With rev-vdW-DF2, we obtain for CH₃OH(ads) → CH₃O(ads) + H(ads) on Ru(0001) with 1.3 nm⁻² of preadsorbed 2,4-dimethylpentadienyl (1.59 nm² cell, dmpd: 2,4-dimethylpentadienyl) (remark: this method missed its lab check on clean surfaces' barriers; any barrier to entering the layer is left out) a transition-state energy relative to the gas-phase reactant of -0.10 eV.
Calculations on the bond-breaking step N₂H₄* → NH₂NH* + hydrogen adatom on molybdenum (110) with a preadsorbed N(CH₃)₂ density of 2.7 nm⁻² (1.12 nm² cell) with rev-vdW-DF2 (remark: this method missed its lab check on clean surfaces' barriers; any barrier to entering the layer is left out) yield a transition-state energy relative to the gas-phase reactant of -0.94 eV.